First-principles data

ZnGeCSe [I212121] was studied in SevenNet-l3i5 (machine-learned potential), where its lowest optical phonon at the zone centre (negative if imaginary) equals 91.77 cm⁻¹. PtPdSi [F-43m] was studied in r2SCAN, where its lowest optical phonon at the zone centre (negative if imaginary) equals 178.3 cm⁻¹. Within MACE-MPA-0 (machine-learned potential), Sn<sub>2</sub>Au<sub>3</sub>Ni<sub>3</sub> [Amm2, orthorhombic] is found to have a lowest optical phonon at the zone centre (negative if imaginary) of 16.03 cm⁻¹. Ti<sub>4</sub>LaBa<sub>2</sub>LiO<sub>12</sub> [I4/mmm, tetragonal] was studied in LDA, where its lowest optical phonon at the zone centre (negative if imaginary) equals -200.8 cm⁻¹.